MACE-MPA-0 (machine-learned potential) predicts that the Hg₃O₂Cl₂(001) surface (P2₁/c) (slab thickness = 6.4 Å) (remark: doubtful: the cells may differ in a second way, such as a distortion that only some of them made, so their differences needn't come from the stated change) has an E_surf of 0.12 J m⁻².
r2SCAN gives an O dopant on a Br site in K₄Br₃Cl (Im3̄m) (1/12 substitution) (remark: doubtful: it includes the strain energy of another functional's geometry) an energy of substitution of 2.93 eV.
BLYP gives CrHf₂CN₂ (P3m1) an average DOS within approximately ±0.4 eV of the Fermi level of 0.219 states/eV per atom, a spin polarization around the Fermi energy of -24.49 % and a largest local magnetic moment (spin contribution) of 2.085 μ_B.
PBEsol gives K₂Sn₂O₃ (R3̄m) a largest normal-mode wavenumber at the simulation cell's Brillouin-zone center of 685.9 1/cm.
PBEsol gives the C54-TiSi₂(100) surface (slab thickness = 6.0 Å) an E_surf of 2.38 J m⁻².
PBEsol gives the wurtzite MgTe(101̄0) surface (P6₃mc) (slab thickness = 11.9 Å) an avg. NN distance rNN of 2.740 Å, a film thickness t from the outermost nuclear positions of 9.759 Å and a smallest interatomic separation of 2.669 Å.
PBE gives W₂CrN₃ (P1) a lattice parameter a of 2.868 Å, a b of 3.978 Å, a cell parameter along the c axis of 5.656 Å, a D_calc of 12.99 g/cm³, an avg. NN distance rNN of 2.112 Å and an average distance from Cr to its 6 nearest neighbors of 2.180 Å.
WC predicts that a film, in (001) orientation, of Sc₂AlN₃ (thickness: approx. 13 Å) (remark: doubtful: the gap is so narrow that the bands may be crossed or inverted) has a calculated band gap Eg of 0.13 eV.
SevenNet-l3i5 (machine-learned potential) predicts that TiV3Pd4Si4 (Pm) has a formation energy of -0.59 eV/atom.
BLYP predicts that the Cu₂NiSn(001) surface (Cmcm) (slab thickness = 8.7 Å) (remark: doubtful) has an average DOS within approximately ±0.2 eV of the Fermi level of 0.453 states/eV per atom.
LDA predicts that the In₂GaAs₃(100) surface (I4̄m2) (slab thickness = 6.2 Å) has an E_surf of 0.71 J m⁻².
PBEsol predicts that the CsMnP(100) surface (P4/nmm) (slab thickness = 3.8 Å) has a work function φ of 2.92 eV.
PBEsol gives Ta₂W₂Ge₃Si₅ (Pm) an average DOS within approximately ±0.4 eV of the Fermi level of 0.255 states/eV per atom.
rSCAN gives the GeTiO₄(100) surface (P4̄2₁m) (slab thickness = 9.1 Å) an EA of 5.85 eV.
HSEsol predicts that the Si₂GeSn(112̄0) surface (P3m1) (hydrogen-terminated film, 8.2 Å thick) has a calculated band gap Eg of 1.94 eV.
PET-MAD-S 1.6 (machine-learned potential) gives the neutral Nb self-interstitial in Nb (Im3̄m) (32-atom supercell, elemental reference states) a defect formation enthalpy ΔHf of 4.54 eV.
SevenNet-l3i5 (machine-learned potential) predicts that SnGe₂SiO₈ (Pmmm) has a formation energy of -1.76 eV/atom.
r2SCAN gives Bi substituting for Si (site 2 of 2) in SiGe (I212121) (1 in 16) a lattice parameter a of 5.608 Å, a b of 5.602 Å, a cell parameter along the c axis of 11.13 Å, an average distance from the dopant site to its 4 nearest neighbors of 2.667 Å and a relative change in mean atomic volume of 2.493 %.
r2SCAN gives a Si dopant on a P site (site 4 of 5) in B₆P₅As (Cm) (1/15 substitution) (remark: doubtful) an energy of substitution of 1.80 eV.
PBEsol predicts that the In₂PAs(110) surface (I4̄2d) (slab thickness = 8.5 Å) has an ionization potential (IP) of 5.07 eV.
SCAN predicts that a sheet of InGa5S6 (remark: doubtful: it includes the strain energy of another functional's geometry) has a mixing energy relative to isostructural InS and GaS sheets of 9.335 meV per atom.
PBE+D3(BJ) predicts that a Bi dopant on a Mo site in 2H-MoSe₂ (+3% (0001) epitaxial strain, dopant fraction 1/8) has a lattice parameter a of 3.377 Å, a cell parameter along the c axis of 12.58 Å, an average distance from the dopant site to its 6 nearest neighbors of 2.766 Å and a relative change in mean atomic volume of 0.076 %.
LDA predicts that the (001) surface of MgTa2O6 (P42/mnm) (18.4 Å film) has an EA of 5.21 eV.
LDA predicts that the TiNbO₄(100) surface (Cmmm) (slab thickness = 6.6 Å) has an avg. NN distance rNN of 1.872 Å, a film thickness t from the outermost nuclear positions of 6.166 Å and a smallest interatomic separation of 1.797 Å.
r2SCAN predicts that an In dopant on an Y site in YF₃ (Pm3̄m) (1/8 substitution) has an energy of substitution of 6.53 eV.
PBEsol gives the (110) surface of TiRuNiAl (P4mm) (4.3 Å film) an avg. NN distance rNN of 2.439 Å, a film thickness t from the outermost nuclear positions of 2.400 Å and a smallest interatomic separation of 2.434 Å.
LDA gives a neutral interstitial O atom in PbSi₄Ge₅ (I4̄) (30-atom simulation cell) a calculated widest band gap in the vicinity of the Fermi level of 0.319 eV and a calculated ε(lowest unoccupied) − ε(highest occupied) of 0.319 eV.
PBEsol gives the CuInO₂(112̄0) surface (R3m) (slab thickness = 3.5 Å) an EA of 4.45 eV.
vdW-DF predicts that an O dopant on a N site (site 4 of 5) in YSc₃InN₅ (R3m) (1/15 substitution) (remark: doubtful: it includes the strain energy of another functional's geometry) has an energy of substitution of -2.75 eV.
PBE gives TaVP₂ (Imm2) a lowest q = 0 optical phonon frequency ν_opt (minus sign if imaginary) of 175.3 1/cm.
GFN1-xTB (tight binding) predicts that a Bi dopant on a W site in NbWSe₄ (P6̄m2) (1/4 substitution) (remark: doubtful: it relaxed to a cell whose proportions differ from the given one's by over 8%) has an average DOS within approximately ±0.4 eV of the Fermi level of 0.693 states/eV per atom.
PBEsol gives the (110) surface of β-Sn (I41/amd) (12.4 Å film) a work function φ of 4.43 eV. In the lab, Sn (I41/amd) shows a work function of 4.38 eV (clean surface in vacuum).